Computed values

Li2YScTe4 (P2/m) by r2SCAN+rVV10 → average Li Bader charge 0.90 e, average Y Bader charge 1.85 e, average Sc Bader charge 1.72 e, average Te Bader charge -1.34 e
SnLa6Ge2Te3 (C2/m, monoclinic) by r2SCAN+rVV10 → average La Bader charge 1.56 e, average Sn Bader charge -1.71 e, average Ge Bader charge -1.87 e, average Te Bader charge -1.31 e
RhY3C4 (Immm, orthorhombic) by DFT (r2SCAN) → average Y Bader charge 1.75 e, average Rh Bader charge -0.34 e, average C Bader charge -1.22 e
Zn2LaGe2 (P4/nmm, tetragonal) by DFT (r2SCAN) → average La Bader charge 1.54 e, average Zn Bader charge 0.04 e, average Ge Bader charge -0.81 e
RhMnGe (P-62m, hexagonal) by DFT (r2SCAN) → average Mn Bader charge 0.88 e, average Rh Bader charge -0.68 e, average Ge Bader charge -0.19 e
Mn4CoO8 (R-3m, rhombohedral) by r2SCAN+U → average Co Bader charge 1.42 e, average Mn Bader charge 1.88 e, average O Bader charge -1.12 e
SnZnIr (P4/nmm, tetragonal) by DFT (r2SCAN) → average Ir Bader charge -0.94 e, average Zn Bader charge 0.38 e, average Sn Bader charge 0.56 e
weberite-type Ag2Te2O7 by DFT (r2SCAN) → average Ag Bader charge 0.78 e, average Te Bader charge 3.41 e, average O Bader charge -1.20 e